DFT results

Cd2SSe (R-3m), (11-20) surface, 8.0 Å film; PBE; ionization potential 5.18 eV
L12 Ni3Mn (Pm-3m), (111) surface, 8.1 Å film; PBE; work function 4.81 eV
SSe3Te2Zn6 (P1, #1); PBEsol; theoretical band gap 0.43 eV
Ni6Pt (C2/m, #12), (100) facet, 5.0 Å thin film; MEAM (force field); surface energy 1.74 J/m²